[HSE06 ΔSCF on r2SCAN+rVV10 geometries] bare Cu2O(111), surface Cu atom (bonded to O; 1.1 Å below the adsorbate-free surface's top heavy atom; one of 2 alike) beside reacted NF3 (split into NO (with O from the slab, with no bond to the surface) and 3 × F (on Cu)), coverage 0.81 per nm² (remark: its lab check passed, but had no case like this; another termination may be more stable; the surface is metastable, as it has a lower form; includes a rearrangement of the slab; its calibration, in a metal, may not carry over; other products may be lower; less sure, as electrons probably drifted into a level that the hole pulls down; less sure for a transition metal in a compound): EB(Cu 2p3/2) (adsorbate-free surface E_vac = 0, calibrated to one experimental line) = 937.44 eV